First-principles data

Q: What does r2SCAN give for CaZn2O3 (Pmn21)?
A: The computed least direct gap is 1.54 eV.

Q: What does r2SCAN+rVV10 give for GaZn2LiSe4 (I-42m)?
A: The volume is 23 Å³/atom.

Q: What does r2SCAN+rVV10 give for V2TaZrSe6 (P1)?
A: The volume is 21 Å³/atom.

Q: What does r2SCAN+U+rVV10 give for PdFeSbO5 (Cc)?
A: The formation energy is -1.3 eV/atom.

Q: What does r2SCAN give for AlZr3N5 (P-6m2)?
A: The computed least direct gap is 1.13 eV.

Q: What does r2SCAN give for InTbSiO5 (C2/c)?
A: The density is 5.96 g/cm³ and the energy above competing phases is 51 meV/atom.

Q: What does r2SCAN+U give for InCrO3 (R-3)?
A: The density is 6.36 g/cm³.

Q: What does r2SCAN give for BiCsBr2 (P4/mmm)?
A: The volume is 37 Å³/atom.

Task: estimate the r2SCAN+U result for TiFe2O5 (Cmc21).
Answer: bulk modulus 59 GPa

Task: estimate the r2SCAN result for Sr2FeAuS4 (Cmc21).
Answer: net magnetic moment 0.0 μB/atom

Q: What does r2SCAN+rVV10 give for Nb2TaSe5 (P21/m) (spin-unpolarized)?
A: The volume is 21 Å³/atom.

Task: estimate the PBEsol result for the (1 0 3) Th2Cr2LaN6 surface (I4/mmm).
Answer: surface energy 1.6 J/m2